NbRh$_{2}$Pt [#123]
functional: HSE06
calculated band gap: 0.00 eV

coesite (silicon dioxide), ε$_{biax}$ = +1% in the (010) plane, all other strains zero
functional: rev-vdW-DF2
calculated band gap: 5.65 eV
experiment: unstrained SiO2 (amorphous, fused silica): band gap 9.0 eV (298 K)

Cs$_{3}$Tl$_{2}$InO$_{6}$ [#12]
functional: HSEsol
calculated band gap: 2.31 eV

BaSrGaGe [Amm2]
functional: MS-B86bl
calculated band gap: 0.00 eV

BaYCuS$_{3}$ [#63], +2.25% shear deformation between [001] and [010]
functional: HISS
calculated band gap: 2.55 eV

AlSb [P42/mnm]
functional: HISS
calculated band gap: 1.57 eV
experiment: AlSb (phase not stated): band gap 1.65 eV (77 K, indirect)

CoB2 [P63/mmc], on the lattice of RuB2
functional: HSEsol
calculated band gap: 0.00 eV

Bi$_{2}$S$_{2}$Se [#166], [1$\bar{1}$00] axis strained uniaxially by -0.8%
functional: CAM-B3LYP
calculated band gap: 4.19 eV